Q: What does DFT-r2SCAN give for AgNiS₂ in P6₃/mmc (+0.75% biaxial strain in the (0001) plane)?
A: The optical reflectance for 589 nm light is 48.62 %, the 589 nm refractive index is 3.235, the k (589 nm) is 2.692, the 193 nm refractive index is 1.278 and the k (193 nm) is 1.097.

Q: What does HSE06+BSE give for ZnLuAlSe₄ in I4̄ (at 1 GPa)?
A: The optical reflectance for 589 nm light is 25.59 % and the 589 nm refractive index is 3.047.

Task: estimate the rev-vdW-DF2 result for HIrS₂ in Pmn2₁ (remark: doubtful).
Answer: optical reflectance for 589 nm light 30.19 %, 589 nm refractive index 2.825 and k (589 nm) 1.248

Task: estimate the DFT-PBEsol result for ZnTi2O4 in Cmcm (on the lattice of ZnAl2O4).
Answer: optical reflectance for 589 nm light 45.77 %, 589 nm refractive index 1.380, k (589 nm) 2.125, 193 nm refractive index 2.345 and k (193 nm) 0.967

Q: What does DFT-r2SCAN give for MgCd3Se2Te2 in Cmmm?
A: The optical reflectance for 589 nm light is 34.14 %, the 589 nm refractive index is 3.785, the 193 nm refractive index is 1.337 and the k (193 nm) is 1.857.

Task: estimate the DFT-HSE06 result for Au₄ZrS₄ in I4̄2m.
Answer: optical reflectance for 589 nm light 28.02 %, 589 nm refractive index 3.195, k (589 nm) 0.394, 193 nm refractive index 2.111 and k (193 nm) 1.055

Q: What does DFT-r2SCAN give for Au₂Cu in Cmcm?
A: The optical reflectance for 589 nm light is 70.06 %, the 589 nm refractive index is 1.168, the k (589 nm) is 3.303, the 193 nm refractive index is 1.442 and the k (193 nm) is 1.478.

Task: estimate the DFT-PBEsol result for AgCu₂S₂O₁₀ in C2/m (remark: doubtful: two programs disagree under PBEsol).
Answer: optical reflectance for 589 nm light 10.47 %

Q: What does AM05 give for TiIr in Pm-3m?
A: The optical reflectance for 589 nm light is 45.70 %, the 589 nm refractive index is 3.865, the k (589 nm) is 2.192, the 193 nm refractive index is 1.123 and the k (193 nm) is 2.586.

Task: estimate the DFT-PBEsol result for Hf₃In₂ in R3̄m (at 2 GPa).
Answer: optical reflectance for 589 nm light 51.24 %, 589 nm refractive index 3.461, k (589 nm) 2.914, 193 nm refractive index 1.306 and k (193 nm) 2.280

Q: What does DFT-PBEsol give for BaLuCuAlO₅ in P4mm?
A: The optical reflectance for 589 nm light is 8.984 %, the 589 nm refractive index is 1.837, the k (589 nm) is 0.157, the 193 nm refractive index is 2.437 and the k (193 nm) is 0.655.

Task: estimate the DFT-r2SCAN result for WCo₃Al₂ in P4/mmm.
Answer: optical reflectance for 589 nm light 54.37 %, 589 nm refractive index 3.498, 193 nm refractive index 1.885 and k (193 nm) 2.369